ZnCu<sub>6</sub>RhSr<sub>2</sub> in C2/m, No. 12
functional: r2SCAN meta-GGA
electrons per atom (filled shells, Rh 4d): 8.8
band centre from the Fermi level (filled shells, Rh 4d): -1.89 eV
electrons per atom (filled shells, Cu 3d): 9.8
band centre from the Fermi level (filled shells, Cu 3d): -3.10 eV
electrons per atom (filled shells, Zn 3d): 10
band centre from the Fermi level (filled shells, Zn 3d): -7.58 eV

Ga<sub>3</sub>Ni<sub>4</sub>Sr<sub>2</sub>Si in P-4m2, No. 115
functional: r2SCAN meta-GGA
electrons per atom (filled shells, Si 3p): 3.1
band centre from the Fermi level (filled shells, Si 3p): -3.02 eV

Ru<sub>6</sub>ZrP<sub>4</sub> in P-6m2, No. 187
functional: r2SCAN meta-GGA
electrons per atom (filled shells, Zr 4d): 2.9
band centre from the Fermi level (filled shells, Zr 4d): -3.04 eV
electrons per atom (filled shells, Ru 4d): 7.3
band centre from the Fermi level (filled shells, Ru 4d): -3.04 eV
electrons per atom (filled shells, P 3p): 3.4
band centre from the Fermi level (filled shells, P 3p): -5.44 eV

monoclinic C4H8AgN3S in P2_1/m
functional: r2SCAN+rVV10
electrons per atom (filled shells, Ag 4d): 9.8
band centre from the valence band top (filled shells, Ag 4d): -2.51 eV
electrons per atom (filled shells, C 2p): 2.7
band centre from the valence band top (filled shells, C 2p): -5.15 eV
electrons per atom (filled shells, N 2p): 3.5
band centre from the valence band top (filled shells, N 2p): -4.82 eV

huntite-type yttrium gallium borate
functional: r2SCAN meta-GGA
electrons per atom (filled shells, Y 4d): 1.0
band centre from the valence band top (filled shells, Y 4d): -3.12 eV
electrons per atom (filled shells, Ga 4s): 0.5
band centre from the valence band top (filled shells, Ga 4s): -6.62 eV
electrons per atom (filled shells, Ga 4p): 0.8
band centre from the valence band top (filled shells, Ga 4p): -4.47 eV

Ga<sub>2</sub>Zn<sub>7</sub> in P-31m, No. 162
functional: r2SCAN meta-GGA
electrons per atom (filled shells, Zn 3d): 10
band centre from the Fermi level (filled shells, Zn 3d): -7.86 eV
electrons per atom (filled shells, Ga 4s): 1.5
band centre from the Fermi level (filled shells, Ga 4s): -6.31 eV
electrons per atom (filled shells, Ga 4p): 2.9
band centre from the Fermi level (filled shells, Ga 4p): -4.35 eV

ZnMn<sub>4</sub>Nb in F-43m, No. 216
functional: r2SCAN meta-GGA
electrons per atom (filled shells, Nb 4d): 4.6
band centre from the Fermi level (filled shells, Nb 4d): -2.26 eV
electrons per atom (filled shells, Mn 3d): 5.9
band centre from the Fermi level (filled shells, Mn 3d): -2.39 eV
electrons per atom (filled shells, Zn 3d): 9.9
band centre from the Fermi level (filled shells, Zn 3d): -7.25 eV

ScTaVO6 in P42nm
functional: r2SCAN+U
electrons per atom (filled shells, Sc 3d): 1.1
band centre from the valence band top (filled shells, Sc 3d): -3.86 eV
electrons per atom (filled shells, Ta 5d): 2.3
band centre from the valence band top (filled shells, Ta 5d): -4.80 eV
electrons per atom (filled shells, V 3d): 2.9
band centre from the valence band top (filled shells, V 3d): -3.33 eV